{"compound": "free-standing brookite TiO2 nanosheet with (010) faces and 7 cation layers", "system": "indices defined for lattice constants 9.2, 5.4, 5.1 Å, nothing adsorbed", "method": "PBEsol on r2SCAN+rVV10 geometries", "remark": "not checked against measurements; these methods wrongly put other TiO2 phases below rutile", "total energy referenced to the bulk rutile structure (space group P42/mnm) [meV per cation]": 156.9, "energy of the bulk counterpart above bulk rutile (P42/mnm) [meV per cation]": -41.9}